Ru(0001), with a full layer of H in fcc hollows, surface Ru atom (bonded to 2 H and 9 Ru, and to S of the adsorbate; 0.1 Å above the adsorbate-free surface's top heavy atom; one of 3 alike) beside reacted COS (turned into CHOS (with H from the slab, on Ru)), coverage 0.99 per nm²; PBEsol ΔSCF on r²SCAN+rVV10 geometries (remark: its lab check passed, but had no case like this; other products may be lower); Ru 3d5/2 BE (vs. E_F, one-point calibration to experiment) 279.91 eV; ΔE_B(Ru 3d5/2) relative to the substrate line -0.08 eV